Simulation summary

compound & symmetry & system & method & surface energy σ [J m⁻²] \\
\hline
SnSiO4 & Pmn21 & (100) surface, 8.9 Å film & LDA & 1.73 \\